Simulation summary

Within r2SCAN, substitutional N at the O site in amorphous InGaZnO4 (charge 0, with N bonded to Ga at 1.93 Å, Zn at 2.02 Å, In at 2.13 Å, Zn at 2.29 Å) (remark: a learned potential made the glass) is found to have a net charge on that N (Bader partitioning) of -1.19 e.